- SnTaTiHf (P4mm, tetragonal): PET-OMat-S (machine-learned potential) G_Hill 47.21 GPa, aggregate Young's modulus Y (VRH) 125.8 GPa, c11 155.8 GPa, c12 122.6 GPa, c13 98.65 GPa, c33 177.6 GPa